compound, functional, bare conduction-electron plasma energy E_p [eV], lowest principal unscreened plasma frequency [eV], ħω of the lowest plasmon [eV], −Re(ε)/Im(ε) at a wavelength of 633 nm, solar absorptance at zero transmittance [%], luminous transmittance of a 10 nm thick film [%]
stage-2 LiC12, r2SCAN+rVV10, 4.87, 2.35, 6.59, 0.23, 51, 79